At the DFT (r2SCAN) level, RuFeP8 (space group C2) shows a computed bandgap of 1.03 eV.
At the r2SCAN+rVV10 level, ZnCsSb (space group P63/mmc) shows a theoretical density of 4.97 g/cm3, a decomposition energy (negative if stable) of -80 meV atom⁻¹ and a crystal binding energy relative to isolated atoms of 2.26 eV atom⁻¹.
According to r2SCAN+rVV10, Hg3Se2Br2 (space group I213) has a computed bandgap of 2.05 eV. Experiment gives Hg3Se2Br2 (phase not stated) a band gap of 2.22 eV.
At the DFT-PBE level, RuThH3 (space group Pm-3m) shows a formation energy per atom of -0.33 eV atom⁻¹.
According to DFT (r2SCAN), ordered Mg0.5Cd0.5SnP2 (space group P2221) has a computed Kane energy at the minimum direct band gap of 3.68 eV and a computed energy of the absorption threshold above the fundamental gap of 0.13 eV.
According to r2SCAN+rVV10, Sn2SeBr2 (space group P21/m) has a theoretical density of 5.11 g/cm3, a decomposition energy (negative if stable) of 42 meV atom⁻¹ and a crystal binding energy relative to isolated atoms of 3.17 eV atom⁻¹.
At the DFT (r2SCAN) level, Pd3Nb2S8 (space group Pbam) shows a computed bandgap of 0.82 eV.
According to r2SCAN+rVV10, PdNa2As2 (space group Cmcm) has a frequency of the softest optical mode at the Brillouin-zone center of 19 cm⁻¹ and a highest Γ-point phonon frequency including LO–TO splitting of 301 cm⁻¹.
According to r2SCAN+D4, BiCl3 (space group P6322) has a conduction-band effective mass of 0.54 m_e.
According to DFT (r2SCAN), Al3ScC3 (space group R3m) has a net magnetization of 0.00 μ_B/atom.
According to DFT (r2SCAN), RbY(SeO3)2 (space group Pnma) has a theoretical density of 4.03 g/cm3, a decomposition energy (negative if stable) of -35 meV atom⁻¹ and a crystal binding energy relative to isolated atoms of 4.63 eV atom⁻¹.
According to r2SCAN+rVV10, WLiSbO6 (space group Pbcn) has a theoretical density of 7.05 g/cm3, a decomposition energy (negative if stable) of 32 meV atom⁻¹ and a crystal binding energy relative to isolated atoms of 5.40 eV atom⁻¹.
According to r2SCAN+rVV10, ordered Na0.5Li0.5Cl (space group R-3m) has an atomic volume of 18.9 Å³ per atom.
At the anisotropic Eliashberg theory in r2SCAN level, SnMgY (space group I4/mmm) shows a Tc (anisotropic Eliashberg, r2SCAN) of 0.0 K.
According to DFT (r2SCAN), Rb2NaBN2 (space group I4/mmm) (remark: without LO-TO splitting) has an ω_max(Γ) of 1625 cm⁻¹.
At the r2SCAN+rVV10 level, Sn3K3Sb2As (space group Cmc21) shows a net magnetization of 0.00 μ_B/atom.